Simulation summary

Formula  Space group  System  Functional  Remark  Result
CH2CHCC adsorbed on Mo(111)  -  -  rev-vdW-DF2  -  net Bader charge on the adsorbate -1.86 e; work function change on adsorption (one adsorbate per 1.2 nm²) -0.12 eV; highest harmonic wavenumber of the adsorbate 3039 cm-1
monoclinic hafnium oxide  P2<sub>1</sub>/c, #14  V<sub>Hf</sub>–Si<sub>Hf</sub>, charge -3, spin 1/2, about C1 symmetry, nucleus: Hf with 7 O at 2.04 to 2.27 Å, 4.28 Å from the atom with the most spin  PBEsol on HSE06 geometries  the isotropic part lacks core polarization  isotropic ¹⁷⁷Hf hyperfine coupling a 1.54 MHz; axial ¹⁷⁷Hf hyperfine coupling b (A∥ = a + 2b) 0.58 MHz
single gas-phase pair of neutral B and I atoms  -  lowest electronic state found, spin-unrestricted  scalar-relativistic r²SCAN  -  expectation value of S² (0.2 Å apart) 2.01; expectation value of S² (0.25 Å apart) 2.01; expectation value of S² (0.3 Å apart) 2.01; expectation value of S² (0.35 Å apart) 2.01; expectation value of S² (0.4 Å apart) 2.00; expectation value of S² (0.45 Å apart) 2.00
HCN* → CN* + H* on Ru(0001)  -  -  r²SCAN+rVV10//rev-vdW-DF2  not checked against measurements  reaction energy (each species adsorbed separately) -0.20 eV
diffusion of the Si vacancy in bulk C11b WSi2  -  -  r²SCAN  not checked against measurements  migration barrier 0.68 eV
CuAu-I GaAlAs<sub>2</sub>  -  Cr<sub>Al</sub>, an ordered alloy  HSE06  this method missed its lab check  highest stable charge 1 e
elementary step Mo(OH)N* → MoN* + OH* on the Mo/N termination of β-Mo<sub>2</sub>N(001)  -  -  rev-vdW-DF2  -  Mo-O distance in the transition state (breaking bond) 2.87 Å; magnitude of the transition state's imaginary frequency (rigid slab) 188 cm-1; net Bader charge on the adsorbate in the transition state -1.01 e; zero-point correction to the forward barrier -0.01 eV
a 4-layer stack of InSe in AbbA BccB AbbA BaaB stacking  -  sites lettered from the bottom, anions in capitals  rev-vdW-DF2  not checked against measurements  mean electrostatic potential at layer 2's atoms minus layer 1's (from the bottom) 9.7 mV; mean electrostatic potential at layer 3's atoms minus layer 2's (from the bottom) 8.8 mV; mean electrostatic potential at layer 4's atoms minus layer 3's (from the bottom) -22.4 mV
H–Si(100)(2×1) with one Si–H bond per dimer atom  -  Ta atom (bonded to 5 F and H) of intact adsorbed TaF5, coverage 0.85 per nm²  r²SCAN ΔSCF on r²SCAN+rVV10 geometries  not checked against measurements; less sure for a transition metal in a compound  initial-state part of the Ta 4f7/2 shift (relative to Ta bonded to 5 F in gaseous TaF5) -0.57 eV
the gas-phase oxidative addition Mo(C6H6)(CO)2 + NH3 → MoH(C6H6)(NH2)(CO)2  -  -  r²SCAN-D4//ωB97X-D3(BJ)  the same calculation in ωB97M-V missed its lab check on activation energies  activation enthalpy at 298 K (from separated reactants, singlet path) 12.8 kJ/mol
amorphous InGaZnO<sub>4</sub>  -  O atom (bonded to 2 In and 2 Zn; 3.48 Å from the defect) at an O vacancy (charge +2; the missing O was bonded to 2 In, 1 Ga and 1 Zn; nearest metals In at 2.3 Å, In at 2.3 Å, Zn at 2.5 Å, Ga at 2.9 Å and Ga at 3.2 Å)  r²SCAN  such values missed their lab check; a learned potential made the glass; the sign means little, as η is near 1  quadrupole coupling C_Q of ¹⁷O 1.58 MHz; field-gradient asymmetry η 0.91
amorphous oxide with a metal composition of In:Ga:Zn = 2:3:1  -  O atom (bonded to 1 In, 2 Ga and 1 Zn at 1.90 to 2.50 Å), defect-free, quenched sample 1  r²SCAN with semicore states  such values missed their lab check; a learned potential made the glass  quadrupole coupling C_Q of ¹⁷O 3.32 MHz
gaseous TaF⁺  -  cation of: tantalum monofluoride  ωB97M-V//ωB97X-D3(BJ)  -  ground-state spin multiplicity 4
ferroelectric Pca2_1 Hf<sub>0.5</sub>Zr<sub>0.5</sub>O<sub>2</sub>(111) film sandwiched between Ru(0001) electrodes under short-circuit conditions  -  6 cation planes thick, ordered alloy, hcp Ru strained to fit the film, abrupt single-domain model, polarization counted from cubic fluorite, with Al in place of all the outermost cations and 1/2 O removed for each outermost cation at its top interface, polarized toward the top interface  TASK on r²SCAN+rVV10 geometries  the same calculation in HSE06 missed its lab check  electron barrier (interface that the polarization points away from) 2.16 eV; electron barrier (interface that the polarization points toward) 2.16 eV; hole barrier (interface that the polarization points away from) 3.19 eV; hole barrier (interface that the polarization points toward) 3.19 eV
bare AlN (10-10) substrate  -  surface N atom (bonded to 3 Al, and to Al of the adsorbate; level with the adsorbate-free surface's top heavy atom) beside intact adsorbed AlMe2Cl, coverage 1.08 per nm²  HSE06 ΔSCF on r²SCAN+rVV10 geometries  its lab check passed, but had no case like this; at best metastable, as a reacted form is lower  core-level N 1s binding energy (from the vacuum level of the adsorbate-free surface, calibrated to one measured line) 401.37 eV; core-level N 1s binding-energy shift (relative to the substrate's own line) 0.25 eV
rearranged form of bare C54-TiSi2(001), after adsorbing 3.8 Cl per nm²  -  1.57 nm² cell  r²SCAN+rVV10  a rebuilt layer, which a real surface needn't reach  work function 5.50 eV; change in work function from the unmodified surface 1.00 eV
TS2 of the aqueous SiH<sub>2</sub>F-GeH<sub>3</sub> + F⁻ reaction (Si–Ge cleavage, cluster model of SiGe)  -  3 further explicit waters, etchant at 1 mol/L, associative path; at this point: Si-O forms  B3LYP-D4/C-PCM  -  Si-Ge distance (bond to the leaving group) 2.534 Å; magnitude of the imaginary frequency 56 cm-1; Si-O distance (forming bond) 2.436 Å; angle between the forming bond and the bond to the leaving group 87 degrees
loss of Br⁻ from GaClBr on gas-phase electron attachment to leave neutral GaCl  -  -  B2GP-PLYP-D3(BJ)//ωB97X-D3(BJ)  not checked against measurements  thermochemical threshold energy at 0 K -1.73 eV
single Y adatom on a free-standing pristine 1T-HfSe<sub>2</sub> monolayer  -  -  rev-vdW-DF2 on r²SCAN+rVV10 geometries  not checked against measurements; may not be converged; assumes that the spin changes freely  barrier to pass through the sheet from where it lands 2.43 eV
the gas-phase dissociative electron attachment e⁻ + PH2(NMe2) → PH2⁻ + NMe2  -  -  ωB97M-V//ωB97X-D3(BJ)  not checked against measurements  thermochemical threshold energy at 0 K 1.60 eV
MnP-type palladium monosilicide  -  -  RPBE + Boltzmann transport  the same calculation in r2SCAN missed its lab check  phonon-limited resistivity at 673 K (along a) 33.0 μΩ cm; phonon-limited resistivity at 673 K (along b) 45.8 μΩ cm; phonon-limited resistivity at 673 K (along c) 44.8 μΩ cm; phonon-limited resistivity at 673 K (averaged over directions) 40.3 μΩ cm
4H-silicon carbide  P6<sub>3</sub>mc, #186  V<sub>C</sub>–P<sub>Si</sub>, 4H polytype, charge +1, on the C site with 4 Si at 1.88 to 1.90 Å and the Si site with 4 C at 1.89 to 1.90 Å, atom: P with 3 C at 1.86 Å, part of the defect  r²SCAN ΔSCF  such values missed their lab check, which had only other elements  core-level P 2p binding-energy shift (relative to P on Si's site at charge +1) -2.01 eV; initial-state part of the P 2p shift (relative to P on Si's site at charge +1) -1.83 eV; final-state (screening) part of the P 2p shift (relative to P on Si's site at charge +1) -0.18 eV
Si0.5Ge0.5(100)-(2×1), with one H on each dimer atom  -  etch step (*Ge)(*GeH)(*Si)SiH + F2(g) → (*GeH)(*Si)SiHF + *GeF (F2 breaking the Si-Ge back bond), at the Si that starts bonded to H at 1.49, Si at 2.36, Ge at 2.40 and Ge at 2.45 Å, whose 2.40 Å bond breaks, 1.22 nm² cell  HSE06-D3(BJ)//r²SCAN+rVV10  not checked against measurements; one random arrangement of the alloy  reaction energy (from the separated reactants to the product) -6.08 eV
gas-phase dissociative electron attachment e⁻ + BCl2(NEtMe) → BCl2⁻ + NEtMe  -  -  ωB97M-V//ωB97X-D3(BJ)  not checked against measurements  thermochemical threshold energy at 0 K 3.97 eV